## Tl3PO4 in P63
r2SCAN results
ε(0): 12.9

## α-lanthanum metaborate, at a temperature of 300 K
r2SCAN results
a-axis lattice thermal conductivity: 7.0 W/(m K)
LTC along the b-axis: 3.5 W/(m K)
lattice thermal conductivity along the c axis: 3.5 W/(m K)